Simulation summary

scandium(III) selenide in Fddd, orthorhombic
functional: HSE06
calculated band gap: 1.38 eV
measured: band gap 2.13 eV

RbPb2F5 in I4/mcm, tetragonal
functional: r2SCAN+rVV10
volume: 18.2 Å³ per atom

Ce3Pd4Si4 in Immm
functional: r2SCAN
density: 7.31 g/cm³
energy above competing phases: -2 meV/atom
cohesive energy: 5.22 eV/atom
states at Fermi level: 0.92 per eV per atom

V6GaSb in Pm-3, cubic
functional: r2SCAN
remark: the magnetic order is undecided
magnetic moment: 0.17 μB per atom

Ga4B6O15 in R3, rhombohedral
functional: r2SCAN
calculated band gap: 5.41 eV

Ca2CrOsO6 in P2_1/m, monoclinic
functional: r2SCAN
largest atomic moment: 2.23 μB
magnetisation: 0.00 T
lead of parallel spins over the best other order: -174 meV per magnetic atom

spinel Lu2CdSe4
functional: HSE06+D3
volume: 26.8 Å³ per atom

Cs2AgTeCl in P-6m2, hexagonal
functional: r2SCAN
density: 4.47 g/cm³
energy above competing phases: 10 meV/atom
cohesive energy: 2.92 eV/atom